Simulation summary

Crystal, System, Functional, Remark, Unrelaxed removal energy of neutral Br (all atoms fixed) [eV]
"(100) face of silicon, 2×1 reconstructed and covered with one hydrogen per dimer atom, after 3.4 hydrogen atoms per square nanometer are swapped for bromine", "recoil ejection of Br from the surface, momentum imparted along the outward normal to the topmost atom, Br, held to the surface by 1 Br-Si bond, 1.18 nm² surface cell at 0 K", PBEsol on r2SCAN geometries, the same calculation in r2SCAN missed its lab check on differences between elements' cohesive energies, 3.84